MnAg$_{2}$GeSe$_{4}$ in I$\bar{4}$, tetragonal
functional: r²SCAN
net magnetic moment: 0.0 μB/atom

U$_{3}$CeO$_{8}$ in Cmmm, orthorhombic
functional: HSE06
remark: the magnetic order is undecided
net magnetic moment: 0.5 μB/atom